Relaxed structures from a DFT study of As on O's site in Al2O3 (R-3c)

They can include metastable forms and reference structures, such as a clean host or a free molecule. Learned potentials proposed many of the starting structures, and made any amorphous part.

A periodic cell (Al76AsO113, charge +3), relaxed in HSE06:
190
Lattice="4.7596 10.9917 -4.3321 7.1393 -9.6178 -4.3321 -11.8989 -1.374 -4.3321" pbc="T T T"
Al 0.009 0.07 -11.022
Al -2.391 1.389 -10.586
Al 2.391 1.366 -10.585
O -3.051 -2.879 -9.795
O -3.12 2.873 -9.758
O -3.146 -5.469 -9.704
O 1.712 -2.848 -9.668
O 4.055 -1.259 -9.741
O -3.314 0.019 -9.744
O 1.454 0.019 -9.722
O 6.237 0.005 -9.747
O 4.039 1.249 -9.742
O -0.74 1.303 -9.741
O 1.649 2.849 -9.736
O -0.931 4.131 -9.748
O -3.093 5.388 -9.748
O -1.006 -4.302 -9.616
O -0.78 -1.135 -9.623
Al -0.063 -2.776 -9.369
Al 0.024 -5.609 -8.881
Al -4.798 -5.526 -8.889
Al 7.155 -1.367 -8.91
Al -2.447 -1.333 -8.89
Al 2.432 -1.325 -8.9
Al -4.766 2.748 -8.911
Al 4.759 2.731 -8.898
Al -0.009 2.778 -8.905
Al -2.37 6.875 -8.899
Al 9.517 0.066 -8.541
Al -4.772 8.232 -8.462
Al -4.755 -8.249 -8.421
Al 2.443 -4.113 -8.411
Al -4.77 0.02 -8.425
Al 4.785 0.001 -8.424
Al -0.033 0.07 -8.38
Al -2.391 4.129 -8.42
Al 2.376 4.094 -8.418
Al -2.394 -4.223 -8.339
O 0.705 -4.155 -7.672
O -1.538 -2.673 -7.703
O -6.346 5.541 -7.695
O -3.833 -9.604 -7.575
O -6.416 -8.362 -7.586
O -1.647 -8.374 -7.572
O -4.044 -6.768 -7.57
O 0.732 -6.757 -7.566
O -6.217 -5.495 -7.581
O 3.303 -5.489 -7.572
O -4.027 -4.236 -7.567
O 5.5 -4.23 -7.588
O -6.396 -2.635 -7.578
O 7.899 -2.649 -7.578
O -3.814 -1.393 -7.584
O 0.876 -1.418 -7.645
O 5.717 -1.369 -7.581
O -6.402 -0.118 -7.581
O 3.106 -0.116 -7.572
O 7.924 -0.117 -7.593
O -4.039 1.495 -7.583
O 0.727 1.499 -7.559
O 5.499 1.479 -7.578
O 10.262 1.454 -7.579
O 3.306 2.736 -7.569
O 8.068 2.748 -7.589
O -6.227 2.751 -7.592
O -1.462 2.764 -7.585
O -4.044 4.021 -7.586
O 0.727 4.016 -7.58
O 5.484 4.001 -7.593
O -1.654 5.619 -7.583
O 3.092 5.608 -7.613
O -3.86 6.878 -7.582
O 0.95 6.893 -7.58
O -1.648 8.132 -7.583
O -6.399 8.29 -7.633
O -4.037 9.714 -7.585
O -1.455 -5.549 -7.503
O 3.133 -2.62 -7.55
O -1.677 -0.096 -7.527
As -7.478 6.892 -7.361
Al 4.727 5.431 -6.762
Al -7.129 -6.875 -6.739
Al -2.403 -6.915 -6.717
Al 2.389 -6.866 -6.735
Al -4.758 -2.753 -6.731
Al 0.017 -2.747 -6.692
Al 4.795 -2.746 -6.739
Al -7.126 1.367 -6.74
Al -2.397 1.414 -6.737
Al 2.38 1.377 -6.733
Al 7.152 1.372 -6.744
Al -4.766 5.507 -6.724
Al -0.015 5.492 -6.746
Al -2.384 9.611 -6.743
Al 9.405 -2.92 -6.599
Al 2.358 -9.6 -6.26
Al 4.766 -5.493 -6.269
Al -7.118 -1.372 -6.254
Al 2.432 -1.375 -6.253
Al 7.155 -1.367 -6.267
Al 4.761 2.722 -6.252
Al -4.769 2.762 -6.267
Al 0 2.762 -6.261
Al 2.318 6.832 -6.252
Al -2.372 6.874 -6.258
Al -4.767 -5.503 -6.249
Al -0.031 -5.546 -6.229
Al -2.401 -1.313 -6.233
Al -9.517 2.67 -6.244
Al 7.195 6.829 -6.249
Al 4.755 8.246 -6.073
O -10.227 -1.486 -5.454
O 6.207 5.473 -5.462
O 3.993 6.728 -5.487
O 6.443 8.346 -5.481
O 4.032 -9.697 -5.444
O 1.646 -8.115 -5.415
O 6.397 -8.115 -5.419
O -0.93 -6.895 -5.388
O 3.821 -6.848 -5.414
O -3.123 -5.627 -5.414
O 1.624 -5.564 -5.407
O 6.404 -5.618 -5.418
O -5.466 -4.002 -5.406
O -0.733 -4.006 -5.429
O 4.061 -4.006 -5.426
O -8.047 -2.756 -5.428
O 1.465 -2.756 -5.428
O -3.242 -2.744 -5.417
O 6.245 -2.747 -5.414
O -5.463 -1.487 -5.419
O -0.722 -1.481 -5.433
O 4.06 -1.485 -5.41
O -7.859 0.094 -5.413
O -3.124 0.136 -5.403
O 1.633 0.071 -5.409
O 6.437 0.108 -5.416
O -10.45 1.339 -5.418
O -5.687 1.383 -5.413
O -0.935 1.404 -5.427
O 3.833 1.358 -5.413
O -7.877 2.591 -5.404
O 1.649 2.618 -5.407
O 6.405 2.632 -5.418
O -3.119 2.654 -5.417
O -5.494 4.243 -5.412
O -0.726 4.241 -5.419
O 4.016 4.223 -5.422
O -3.292 5.501 -5.414
O 1.45 5.476 -5.415
O -0.707 6.765 -5.422
O 1.689 8.364 -5.405
Al 4.751 -8.207 -4.575
Al -2.401 -4.173 -4.593
Al 2.444 -4.117 -4.596
Al -9.512 -0.022 -4.565
Al -4.767 0.016 -4.574
Al 4.78 -0.001 -4.573
Al -0.03 0.056 -4.603
Al -2.369 4.128 -4.584
Al 2.369 4.104 -4.571
Al 0.007 -2.745 -4.244
Al 2.371 -6.874 -4.092
Al -4.764 -2.738 -4.092
Al 4.784 -2.738 -4.096
Al -7.147 1.337 -4.087
Al -2.4 1.406 -4.103
Al 2.395 1.367 -4.094
Al 0 5.49 -4.103
Al 4.762 5.479 -4.149
O 3.086 -5.369 -3.259
O 3.119 -2.874 -3.283
O -4.025 -1.26 -3.261
O -1.446 0.029 -3.303
O 3.315 -0.005 -3.265
O 0.731 1.242 -3.261
O -1.653 2.87 -3.255
O 0.824 -4.029 -3.152
O -1.524 -2.819 -3.16
O 0.702 -1.386 -3.16
O -6.212 -0.008 -3.247
O -4.037 1.27 -3.246
O 3.113 2.859 -3.248
O 0.935 4.119 -3.247
O 3.121 5.42 -3.242
Al -2.399 -1.296 -2.465
Al 2.455 -1.374 -2.423
Al -0.01 2.764 -2.411
Al 0.023 0.086 -1.928
O -0.934 -1.305 -1.188

A periodic cell (Al76AsO113, charge +2, net moment 1 μB), relaxed in HSE06:
190
Lattice="4.7596 10.9917 -4.3321 7.1393 -9.6178 -4.3321 -11.8989 -1.374 -4.3321" pbc="T T T"
Al 0.028 0.03 -11.053
Al -2.375 1.386 -10.588
Al 2.391 1.363 -10.585
O -3.051 -2.879 -9.76
O -3.116 2.872 -9.756
O -3.12 -5.449 -9.717
O 1.677 -2.855 -9.671
O 4.048 -1.262 -9.741
O -3.305 0.016 -9.744
O 1.462 0.027 -9.703
O 6.238 0.001 -9.748
O 4.044 1.25 -9.741
O -0.73 1.297 -9.744
O 1.654 2.852 -9.735
O -0.928 4.132 -9.749
O -3.093 5.387 -9.747
Al -0.085 -2.759 -9.648
O -0.772 -1.138 -9.598
O -0.958 -4.292 -9.543
Al -4.774 -5.518 -8.898
Al 7.165 -1.371 -8.907
Al -2.444 -1.339 -8.87
Al 2.422 -1.327 -8.891
Al -4.766 2.747 -8.912
Al 4.763 2.732 -8.9
Al -0.009 2.773 -8.91
Al -2.377 6.877 -8.896
Al 0.034 -5.612 -8.847
Al 9.535 0.085 -8.563
Al -4.747 -8.245 -8.42
Al 2.425 -4.124 -8.404
Al -4.768 0.018 -8.426
Al 4.789 -0.001 -8.424
Al -0.019 0.065 -8.379
Al -2.396 4.13 -8.419
Al 2.377 4.094 -8.419
Al -4.801 8.229 -8.436
Al -2.383 -4.202 -8.337
O -6.432 5.553 -7.679
O -3.826 -9.595 -7.574
O -1.642 -8.372 -7.569
O -6.411 -8.349 -7.589
O -4.035 -6.763 -7.574
O 0.739 -6.778 -7.558
O -6.212 -5.496 -7.583
O 3.306 -5.495 -7.571
O -4.026 -4.237 -7.564
O 0.74 -4.219 -7.587
O 5.496 -4.229 -7.59
O -1.596 -2.651 -7.622
O 7.894 -2.656 -7.575
O -6.394 -2.64 -7.581
O 3.131 -2.624 -7.561
O -3.828 -1.381 -7.577
O 0.908 -1.392 -7.604
O 5.721 -1.368 -7.583
O -6.401 -0.122 -7.583
O 3.12 -0.113 -7.568
O 7.94 -0.119 -7.598
O -4.037 1.499 -7.586
O 0.73 1.504 -7.558
O 5.508 1.477 -7.58
O 10.263 1.488 -7.592
O -6.225 2.74 -7.591
O 3.31 2.734 -7.571
O -1.465 2.766 -7.588
O 8.07 2.751 -7.587
O -4.061 4.031 -7.59
O 0.726 4.016 -7.579
O 5.488 3.998 -7.589
O -1.657 5.615 -7.581
O 3.091 5.603 -7.612
O -3.861 6.869 -7.583
O 0.946 6.888 -7.58
O -1.649 8.128 -7.582
O -6.342 8.288 -7.579
O -4.022 9.724 -7.587
O -1.456 -5.549 -7.491
O -1.672 -0.09 -7.529
As -7.775 6.832 -7.525
Al 4.726 5.429 -6.76
Al -7.124 -6.872 -6.738
Al -2.393 -6.912 -6.715
Al 2.394 -6.871 -6.731
Al -4.757 -2.753 -6.731
Al 0.02 -2.754 -6.734
Al 4.794 -2.741 -6.743
Al -7.128 1.359 -6.737
Al -2.395 1.408 -6.741
Al 2.384 1.376 -6.733
Al 7.163 1.366 -6.746
Al -4.815 5.523 -6.746
Al -0.018 5.492 -6.742
Al -2.383 9.608 -6.743
Al 9.473 -2.904 -6.646
Al 2.36 -9.604 -6.263
Al -4.763 -5.501 -6.252
Al 4.771 -5.491 -6.27
Al -7.121 -1.378 -6.255
Al 2.419 -1.375 -6.257
Al 7.178 -1.38 -6.264
Al 4.767 2.718 -6.254
Al -4.772 2.765 -6.269
Al 0.003 2.764 -6.264
Al 2.313 6.833 -6.255
Al -2.383 6.866 -6.256
Al -0.014 -5.53 -6.226
Al -2.386 -1.337 -6.244
Al -9.508 2.676 -6.247
Al 7.192 6.828 -6.249
Al 4.754 8.255 -6.076
O 4.033 -9.687 -5.453
O -10.224 -1.48 -5.464
O 6.206 5.473 -5.456
O 3.99 6.721 -5.505
O 6.442 8.342 -5.487
O 1.654 -8.121 -5.413
O 6.403 -8.107 -5.426
O -0.922 -6.891 -5.384
O 3.829 -6.848 -5.414
O -3.123 -5.627 -5.41
O 1.636 -5.579 -5.387
O 6.412 -5.61 -5.421
O -5.471 -4.005 -5.406
O -0.733 -4.006 -5.421
O 4.062 -4.008 -5.427
O -8.049 -2.758 -5.426
O 1.473 -2.76 -5.427
O -3.255 -2.746 -5.403
O 6.247 -2.748 -5.415
O -5.468 -1.49 -5.418
O -0.712 -1.477 -5.432
O 4.058 -1.489 -5.416
O -7.855 0.09 -5.412
O -3.119 0.13 -5.412
O 1.64 0.078 -5.403
O 6.442 0.103 -5.421
O -10.444 1.344 -5.417
O -5.68 1.377 -5.417
O -0.933 1.41 -5.433
O 3.841 1.354 -5.416
O -7.868 2.589 -5.394
O 1.653 2.616 -5.41
O 6.41 2.629 -5.418
O -3.12 2.655 -5.422
O -5.5 4.241 -5.41
O -0.73 4.241 -5.421
O 4.019 4.214 -5.426
O -3.309 5.503 -5.411
O 1.452 5.474 -5.411
O -0.711 6.763 -5.422
O 1.682 8.373 -5.43
Al 4.759 -8.201 -4.572
Al -2.396 -4.171 -4.592
Al 2.445 -4.117 -4.593
Al -9.51 -0.024 -4.563
Al -4.76 0.011 -4.581
Al 4.786 -0.008 -4.577
Al -0.031 0.056 -4.612
Al -2.375 4.134 -4.585
Al 2.372 4.091 -4.563
Al 0.013 -2.744 -4.259
Al 2.375 -6.874 -4.089
Al -4.764 -2.743 -4.094
Al 4.789 -2.744 -4.1
Al -7.143 1.333 -4.086
Al -2.399 1.41 -4.112
Al 2.398 1.354 -4.095
Al 0.003 5.489 -4.097
Al 4.752 5.465 -4.135
O 3.091 -5.37 -3.254
O 3.125 -2.877 -3.282
O -4.026 -1.258 -3.268
O -1.448 0.039 -3.324
O 3.32 -0.016 -3.267
O 0.731 1.245 -3.267
O -4.034 1.269 -3.251
O -1.653 2.872 -3.258
O 0.924 4.107 -3.252
O 0.829 -4.033 -3.156
O -1.526 -2.822 -3.174
O 0.712 -1.386 -3.172
O -6.207 -0.012 -3.247
O 3.112 2.824 -3.242
O 3.116 5.317 -3.237
Al -2.394 -1.29 -2.485
Al 2.457 -1.378 -2.415
Al -0.009 2.767 -2.412
Al 0.033 0.097 -1.942
O -0.937 -1.276 -1.245

A periodic cell (Al76AsO113, charge +3), relaxed in HSE06:
190
Lattice="4.7596 10.9917 -4.3321 7.1393 -9.6178 -4.3321 -11.8989 -1.374 -4.3321" pbc="T T T"
Al 0.006 -0.002 -11.07
Al 0.009 -2.74 -10.574
Al -2.376 1.367 -10.58
Al 2.388 1.382 -10.572
O -3.105 -2.848 -9.754
O 4.031 -1.255 -9.757
O -3.302 -0.002 -9.756
O 1.456 0.013 -9.754
O 6.208 0.017 -9.757
O -0.72 1.269 -9.756
O -3.096 2.856 -9.761
O -3.101 5.379 -9.753
O -3.077 -5.343 -9.715
O -0.91 -4.122 -9.742
O 1.659 -2.849 -9.748
O -0.723 -1.256 -9.746
O 4.029 1.271 -9.749
O 1.65 2.862 -9.748
O -0.92 4.116 -9.745
Al 0.057 -5.45 -8.856
Al -2.378 -1.365 -8.916
Al 2.385 -1.359 -8.915
Al 7.136 -1.311 -8.913
Al -4.751 2.736 -8.937
Al 0.004 2.748 -8.905
Al 4.764 2.749 -8.912
Al -2.375 6.863 -8.917
Al -4.733 -5.389 -8.814
Al -4.754 -8.24 -8.387
Al -2.344 -4.096 -8.4
Al 2.372 -4.082 -8.428
Al -4.765 -0.013 -8.444
Al 0.006 0 -8.425
Al 4.755 0.004 -8.432
Al 9.521 -0.008 -8.406
Al -2.39 4.122 -8.436
Al 2.386 4.121 -8.418
Al -4.744 8.223 -8.411
O -3.823 -9.607 -7.623
O -6.4 -8.346 -7.618
O -1.654 -8.344 -7.604
O -4.032 -6.743 -7.577
O 0.729 -6.746 -7.56
O -6.205 -5.484 -7.579
O -1.447 -5.488 -7.57
O 3.247 -5.451 -7.582
O 5.517 -4.28 -7.57
O -4.007 -4.215 -7.56
O 0.731 -4.216 -7.572
O -6.41 -2.64 -7.588
O -1.641 -2.62 -7.576
O 3.127 -2.627 -7.585
O 7.86 -2.635 -7.584
O -3.839 -1.379 -7.593
O 0.928 -1.371 -7.583
O 5.688 -1.378 -7.595
O 10.446 -1.373 -7.574
O -6.422 -0.12 -7.6
O -1.648 -0.104 -7.584
O 3.116 -0.113 -7.594
O 7.867 -0.107 -7.587
O -4.052 1.482 -7.626
O 0.727 1.492 -7.559
O 5.485 1.483 -7.587
O 10.248 1.483 -7.577
O -6.239 2.738 -7.59
O 3.29 2.749 -7.561
O -1.453 2.756 -7.578
O 8.067 2.75 -7.586
O -4.047 4.008 -7.604
O 0.733 4.004 -7.559
O 5.487 4.002 -7.591
O -6.41 5.605 -7.575
O -1.653 5.595 -7.578
O 3.102 5.608 -7.556
O -3.832 6.86 -7.584
O 0.927 6.861 -7.566
O -6.408 8.133 -7.587
O -1.656 8.127 -7.589
O -4.029 9.729 -7.578
Al -2.405 1.381 -6.835
Al 2.389 1.352 -6.759
Al -0.006 5.489 -6.793
Al 4.773 5.488 -6.752
Al -7.135 -6.866 -6.744
Al -2.375 -6.859 -6.729
Al 2.354 -6.869 -6.736
Al -4.765 -2.742 -6.736
Al 0.007 -2.739 -6.733
Al 4.766 -2.728 -6.727
Al 9.508 -2.697 -6.731
Al -7.112 1.34 -6.745
Al 7.139 1.381 -6.747
Al -4.755 5.491 -6.742
Al -2.387 9.611 -6.74
Al 2.36 -9.611 -6.269
Al 4.645 -5.468 -6.281
Al -7.148 -1.389 -6.273
Al -2.395 -1.39 -6.276
Al 2.391 -1.389 -6.275
Al 7.135 -1.356 -6.256
Al 4.777 2.73 -6.282
Al -4.805 2.754 -6.301
Al -2.397 6.886 -6.283
Al 2.385 6.876 -6.25
Al 7.146 6.856 -6.255
Al -4.757 -5.5 -6.218
Al -0.002 -5.494 -6.232
Al -0.008 2.744 -6.247
Al -9.252 2.909 -6.143
O -3.171 0.088 -5.464
O -3.157 2.634 -5.508
O -0.734 6.802 -5.452
O 4.025 -9.736 -5.426
O 6.411 -8.236 -5.402
O 1.654 -8.129 -5.419
O -0.927 -6.871 -5.407
O 3.847 -6.875 -5.422
O -3.107 -5.61 -5.399
O 1.656 -5.607 -5.407
O 6.423 -5.487 -5.415
O -5.482 -4.019 -5.405
O -0.733 -4.011 -5.4
O 4.03 -3.998 -5.418
O -8.053 -2.763 -5.425
O -3.31 -2.748 -5.409
O 1.453 -2.745 -5.414
O 6.226 -2.731 -5.413
O -10.185 -1.498 -5.389
O -5.513 -1.509 -5.427
O -0.749 -1.493 -5.407
O 4.035 -1.486 -5.421
O -7.882 0.129 -5.443
O 1.668 0.106 -5.448
O 6.405 0.117 -5.426
O -5.684 1.353 -5.438
O -0.935 1.381 -5.363
O 3.821 1.391 -5.405
O -10.386 1.569 -5.416
O 6.411 2.631 -5.435
O -7.739 2.662 -5.372
O -5.474 4.248 -5.421
O 4.08 4.229 -5.43
O -3.294 5.509 -5.422
O 1.443 5.47 -5.351
O 6.223 5.492 -5.419
O 4.028 6.738 -5.399
O 6.414 8.349 -5.41
O 1.644 8.354 -5.41
O 3.823 9.566 -5.401
O 1.605 2.672 -5.311
O -0.727 4.23 -5.349
Al 2.5 4.133 -4.654
Al -2.387 -4.119 -4.569
Al 2.375 -4.12 -4.569
Al 0.039 -0.07 -4.637
Al -4.838 -0.048 -4.589
Al 4.762 -0.005 -4.584
Al -2.448 4.11 -4.621
Al 4.729 -8.27 -4.539
Al -9.468 -0.024 -4.537
Al 4.769 8.206 -4.546
Al -2.628 1.338 -4.281
Al -0.084 5.661 -4.213
Al 2.375 -6.865 -4.088
Al -4.764 -2.762 -4.09
Al -0.01 -2.796 -4.083
Al 4.76 -2.743 -4.089
Al -7.116 1.39 -4.072
Al 2.396 1.357 -4.099
Al 4.799 5.507 -4.1
O 3.118 -5.388 -3.254
O 3.119 -2.88 -3.257
O -4.041 -1.262 -3.26
O -6.248 -0.017 -3.264
O 3.306 -0.013 -3.256
O 0.787 1.026 -3.268
O -4.124 1.243 -3.282
O -1.99 2.789 -3.332
O 0.928 -4.141 -3.247
O -1.663 -2.844 -3.24
O 0.72 -1.351 -3.218
O -1.488 0.121 -3.236
O 3.038 2.923 -3.224
O 3.088 5.387 -3.244
Al -0.715 1.781 -2.804
Al -2.416 -1.373 -2.392
Al 2.432 -1.419 -2.42
As 0.418 3.67 -2.439
Al 0.13 -0.234 -1.824

A periodic cell (Al76AsO113, charge +1), relaxed in HSE06:
190
Lattice="4.7596 10.9917 -4.3321 7.1393 -9.6178 -4.3321 -11.8989 -1.374 -4.3321" pbc="T T T"
Al 0.007 -0.016 -11.052
Al -0.011 -2.752 -10.579
Al -2.363 1.365 -10.592
Al 2.38 1.372 -10.552
O -3.108 -2.854 -9.755
O -3.298 -0.001 -9.756
O 6.212 0.021 -9.755
O -3.092 2.853 -9.775
O -0.918 4.116 -9.754
O -3.097 5.374 -9.764
O -3.063 -5.355 -9.69
O -0.912 -4.126 -9.741
O 1.637 -2.852 -9.745
O -0.732 -1.261 -9.743
O 4.024 -1.262 -9.749
O 1.454 -0.001 -9.718
O -0.728 1.261 -9.734
O 4.031 1.255 -9.719
O 1.65 2.86 -9.725
O -3.144 -8.283 -9.497
Al 0.018 -5.485 -8.882
Al -4.732 -5.423 -8.859
Al -2.383 -1.377 -8.916
Al 2.374 -1.371 -8.902
Al 7.142 -1.303 -8.91
Al -4.746 2.736 -8.93
Al -0.001 2.749 -8.901
Al 4.765 2.751 -8.906
Al -2.371 6.858 -8.925
Al -4.647 -8.275 -8.455
Al -2.356 -4.114 -8.414
Al 2.347 -4.091 -8.431
Al -4.761 -0.014 -8.441
Al -0.001 0.005 -8.41
Al 4.746 0.011 -8.424
Al 9.526 -0.006 -8.407
Al -2.385 4.124 -8.447
Al 2.382 4.123 -8.415
Al -4.757 8.21 -8.413
O 5.323 -4.172 -7.653
O -6.358 -8.343 -7.649
O 0.727 -6.755 -7.564
O -4.03 -6.746 -7.57
O -6.205 -5.495 -7.601
O -1.45 -5.501 -7.563
O 3.218 -5.467 -7.595
O -4.018 -4.221 -7.568
O 0.713 -4.226 -7.576
O -6.407 -2.646 -7.591
O -1.649 -2.629 -7.577
O 3.074 -2.612 -7.582
O 7.847 -2.575 -7.604
O -3.837 -1.379 -7.59
O 0.905 -1.366 -7.567
O 5.672 -1.351 -7.59
O 10.437 -1.389 -7.575
O -6.406 -0.129 -7.592
O -1.653 -0.107 -7.574
O 3.105 -0.109 -7.58
O 7.867 -0.079 -7.592
O -4.04 1.477 -7.62
O 5.487 1.491 -7.581
O 10.256 1.484 -7.579
O -6.218 2.732 -7.587
O -1.46 2.749 -7.595
O 3.288 2.751 -7.551
O 8.079 2.76 -7.589
O -4.039 4.004 -7.609
O 0.728 4.008 -7.569
O 5.492 4.004 -7.586
O -6.409 5.6 -7.58
O -1.658 5.614 -7.607
O 3.104 5.612 -7.565
O -3.84 6.856 -7.591
O 0.921 6.868 -7.581
O -6.415 8.114 -7.575
O -1.659 8.133 -7.596
O -4.022 9.695 -7.56
O -3.825 -9.66 -7.533
O -1.588 -8.384 -7.488
O 0.724 1.499 -7.544
Al -7.115 -6.882 -6.768
Al -2.398 1.385 -6.803
Al -0.013 5.493 -6.786
Al -2.37 -6.882 -6.728
Al 2.363 -6.867 -6.741
Al -4.761 -2.752 -6.741
Al 9.508 -2.775 -6.74
Al -0.005 -2.747 -6.733
Al 4.724 -2.702 -6.743
Al -7.111 1.34 -6.732
Al 2.383 1.358 -6.741
Al 7.144 1.39 -6.746
Al -4.765 5.486 -6.746
Al 4.768 5.49 -6.744
Al -2.38 9.609 -6.731
Al 2.371 -9.61 -6.266
Al 4.679 -5.441 -6.308
Al -7.14 -1.395 -6.265
Al -2.392 -1.386 -6.272
Al 2.364 -1.375 -6.264
Al 7.141 -1.359 -6.265
Al -4.797 2.746 -6.293
Al 4.771 2.735 -6.273
Al 7.152 6.848 -6.259
Al -2.411 6.885 -6.291
Al 2.375 6.875 -6.251
Al -4.748 -5.507 -6.246
Al -0.005 -5.499 -6.244
Al -0.016 2.774 -6.242
Al -9.423 2.648 -6.075
O 6.472 -5.452 -5.541
O -3.157 2.623 -5.488
O -0.814 4.27 -5.47
O -3.339 5.509 -5.453
O -0.751 6.831 -5.468
O 4.037 -9.721 -5.427
O 6.424 -8.205 -5.427
O 1.657 -8.128 -5.415
O -0.922 -6.864 -5.387
O 3.848 -6.853 -5.425
O -3.106 -5.612 -5.402
O 1.649 -5.606 -5.408
O -5.48 -4.021 -5.42
O -0.735 -4.012 -5.404
O 4.015 -3.992 -5.416
O -8.051 -2.774 -5.427
O -3.305 -2.75 -5.415
O 1.445 -2.747 -5.411
O 6.214 -2.727 -5.427
O -10.204 -1.537 -5.381
O -5.496 -1.51 -5.425
O -0.749 -1.491 -5.405
O 4.019 -1.478 -5.421
O -7.839 0.087 -5.401
O -3.149 0.092 -5.443
O 1.655 0.12 -5.434
O 6.407 0.118 -5.424
O -5.677 1.355 -5.43
O -0.931 1.394 -5.37
O 3.822 1.384 -5.41
O -7.795 2.624 -5.373
O 6.415 2.632 -5.431
O -5.498 4.235 -5.43
O 4.076 4.23 -5.432
O 1.433 5.495 -5.396
O 6.226 5.487 -5.418
O 4.031 6.743 -5.414
O 6.415 8.327 -5.408
O 1.648 8.37 -5.419
O 3.832 9.578 -5.401
O 1.6 2.706 -5.285
Al 4.756 -8.241 -4.557
Al -2.388 -4.123 -4.57
Al 2.373 -4.122 -4.57
Al 0.018 -0.052 -4.605
Al -4.817 -0.037 -4.582
Al 4.762 -0.005 -4.577
Al -2.47 4.125 -4.63
Al 2.499 4.178 -4.604
Al 4.763 8.206 -4.552
Al -9.452 -0.063 -4.5
Al -2.558 1.328 -4.217
Al -0.168 5.68 -4.205
Al 2.382 -6.863 -4.096
Al -4.763 -2.758 -4.095
Al -0.01 -2.791 -4.084
Al 4.762 -2.751 -4.102
Al -7.126 1.372 -4.061
Al 2.408 1.375 -4.074
Al 4.792 5.496 -4.085
O 3.121 -5.39 -3.256
O 0.929 -4.144 -3.25
O 3.117 -2.878 -3.256
O -4.03 -1.264 -3.259
O 0.8 1.031 -3.256
O -4.105 1.239 -3.272
O -1.974 2.795 -3.307
O 3.121 5.372 -3.263
O -1.661 -2.846 -3.243
O 0.723 -1.352 -3.221
O -6.229 -0.022 -3.249
O 3.312 -0.019 -3.25
O -1.454 0.1 -3.234
O 3.131 2.854 -3.227
Al -0.519 2.038 -2.752
As 0.458 4.021 -2.8
Al -2.397 -1.361 -2.398
Al 2.418 -1.416 -2.409
Al 0.098 -0.182 -1.859
